1. aqueous Si-O scission with H₃PO₄ as the etching species (Si(OSiH₃)(OH)₂-OSiH₃ cluster for SiO₂), extra explicit waters: 6, etchant: 1 M, mechanism: associative: ωB97M-V/C-PCM//B3LYP-D4 (remark: this method missed its lab check; the change with temperature is unreliable) base-10 logarithm of the per-bond Eyring rate in s⁻¹ at 80 °C and an etchant concentration of 1 mol L⁻¹ -1.0, base-10 logarithm of the per-bond Eyring rate in s⁻¹ at 160 °C and an etchant concentration of 1 mol L⁻¹ -0.6